{"formula": "O vacancy in the near-interface region of amorphous SiO2 on a single MoS2 layer", "case": "distance to interface 2 = 6.5 Å, in a-SiO2, Si coordination number 2", "xc": "HISS", "remark": "one site in one model; a metastable level in HSE06; a nearby site is lower; a lower state of another sort isn't counted; includes a wider rearrangement of the stack; not converged with the cell's size; the same calculation in HSE06 missed its lab check", "transition level above valence band of monolayer MoS2 (+2/+1) [eV]": 0.95}
{"formula": "near-interface V_Mo in a-HfO2/1L MoS2", "case": "3.0 Å inside the 1L-MoS2 from interface 1, site with 6 bonds to S", "xc": "r2SCAN+rVV10", "remark": "one site in one model; includes a wider rearrangement of the stack; the carrier is trapped on other atoms nearby; not converged with the cell's size; the same calculation in HSE06 missed its lab check", "transition level above valence band of monolayer MoS2 (+4/+3) [eV]": 0.16, "transition level above valence band of monolayer MoS2 (+3/+2) [eV]": 0.62, "transition level above valence band of monolayer MoS2 (+2/+1) [eV]": 0.72, "transition level above valence band of monolayer MoS2 (+1/0) [eV]": 1.17, "transition level above valence band of monolayer MoS2 (0/-2) [eV]": 1.21}
{"formula": "S_O defect near the amorphous Al2O3/1L MoS2 interface", "case": "distance to interface 1 = 6.6 Å, in a-Al2O3, Al coordination number 3", "xc": "r2SCAN+rVV10", "remark": "one site in one model; one charge is only metastable; the same calculation in HSE06 missed its lab check", "transition level above valence band of monolayer MoS2 (+1/0) [eV]": -0.34}